Calculated properties

Crystal & Symmetry & System & Functional & Remark & Result \\
\hline
the gas-phase ligand exchange PtCl2(CO)2 + SiH2I2 → PtClI(CO)2 + SiH2ClI & - & - & PBE0-D3(BJ)//ωB97X-D3(BJ) & not checked against measurements & activation enthalpy at 298 K relative to the separated reactants on the singlet surface 62.8 kJ mol⁻¹ \\
polar orthorhombic HfO2 & Pca21 & complex of the oxygen self-interstitial and the oxygen self-interstitial, charge-state-specific ground-state geometry & DFT-r2SCAN & not checked against measurements & Ω_rel at q = 0 12.8 Å^3; slope of the defect formation energy versus biaxial strain in the (001) plane (tensile positive) for charge state 0 -123 meV/%; ∂E_form/∂ε for [100] uniaxial loading with free lateral relaxation, tensile strain positive, charge 0 -65 meV/% \\
amorphous 3:1:2 indium-gallium-zinc oxide & - & In atom (bonded to 5 O; 3.94 Å from the defect) at interstitial H (charge -1; as H on metal; nearest metals In at 1.8 Å, In at 2.1 Å, Zn at 2.6 Å, Ga at 3.1 Å and In at 3.2 Å) & LAK on r2SCAN geometries & such values missed their lab check, which had only other elements; a learned potential made the glass; usually not the lowest form at this charge & C_Q(¹¹⁵In) -206 MHz \\
Au & Fm-3m & free-standing [100] NW (diameter 1.32 nm), 32 atoms per period & DFT-r2SCAN & not checked against measurements & energy per atom relative to the bulk crystal at 0 K 0.381 eV per atom; (E − E_bulk)/A at 0 K (A the nominal surface area) 1.14 J m-2 \\
gaseous AlH2I & - & name: dihydridoiodoaluminium & r2SCAN-D4//ωB97X-D3(BJ) & not checked against measurements & vertical electron affinity (VEA) 0.51 eV; AEA 1.04 eV; VDE (anion) 1.84 eV \\
MoSi2 & I4/mmm & free-standing [100] NW (diameter 1.06 nm), modeled as a periodic Mo7Si14 cell of 21 atoms & DFT-r2SCAN & magnetic here, unlike the bulk, perhaps spuriously & average change in bond distances from the unrelaxed bulk cut to the optimized geometry -1.6 %; maximum wire width measured from nucleus to nucleus 10.1 Å \\
α-cristobalite SiO2(101) slab with single (Q3) silanols at a coverage of 4.9 nm⁻² & - & Hf atom (in C3H10HfNO2; bonded to 2 O and N, and to 2 O of the surface) of the adsorbed product of the step O-Hf(NEtMe)2(OH)* + H2O → O-Hf(NEtMe)(OH)2* + HNEtMe (earlier: Hf(NEtMe)4 binds at O-H and loses NEtMe as HNEtMe, then H2O replaces the grafted group's NEtMe with OH, releasing HNEtMe), adsorbed at a surface density of 0.61 × 10¹⁴ per cm² & HSE06 ΔSCF on r2SCAN+rVV10 geometries & its lab check passed, but had no case like this; its calibration, in a metal, may not carry over; the product may have lower forms; less sure for a transition metal in a compound & Hf 4f7/2 core-electron binding energy (CEBE) from the adsorbate-free substrate's vacuum level on a scale anchored to one measured line 22.17 eV \\
TiN(111) slab capped by a complete O plane in place of the next N plane, with one O–H bond per three capping O atoms & - & F atom (in HF, which has no bond to the surface; bonded to H; donating an H bond to O) of reacted ClF3 (split into Cl (on Ti), 2 × F (on Ti) and HF (with H from the slab, with no bond to the surface)), adsorbed at a surface density of 1.08 × 10¹⁴ per cm² & r2SCAN+rVV10 & an idealized termination; other products may be lower & F–H bond length 0.93 Å; H···acceptor distance of the hydrogen bond donated to O 1.81 Å; z coordinate relative to the highest non-hydrogen atom of the slab without adsorbate 2.3 Å \\
3C-SiC (F-43m) containing 1.5×10²¹ cm⁻³ of substitutional N_C (3.12% of the C sublattice) & - & non-SOC calculation, ordered array of neutral impurities, host at its undoped r2SCAN lattice constants & TASK on r2SCAN geometries & not checked against measurements & εF − εc for the undoped host with a jellium background at matched electron concentration 0.691 eV \\
Ti-doped polar orthorhombic Hf0.5Zr0.5O2 (Pca2₁) with Ti on 6.25% of cation sites & - & (111)-oriented film at -1% epitaxial strain, biaxial, one Hf15Zr15Ti2O64 special quasirandom structure, uniform switching in which polar layers become spacers and vice versa & r2SCAN+rVV10 & - & mean distance moved by the anions relative to the cations 0.586 Å; path-averaged dynamical charge of the anion -1.97 e \\
rutile TiO2 & - & (001) film strained 25% of the way to the lattice of RuO2, space group P42/mnm & DFT-PBEsol & not checked against measurements & frequency of the lowest optical mode at Γ in the 24-atom cell without LO-TO splitting 26 1/cm; highest Γ-point optical phonon frequency (24-atom cell, without LO-TO splitting) 806 1/cm \\
H-passivated Si(001)-(2×1) with rebonded SB step edges & - & reaction SiHCl(g) + H* → SiH2Cl* (insertion in a surface bond) at a surface Si atom that is rebonded to a step, 4.73 nm² supercell & rev-vdW-DF2//r2SCAN+rVV10 & not checked against measurements; other bonds change too; the product isn't quite the equation's & reaction energy from separated reactants to product -0.82 eV \\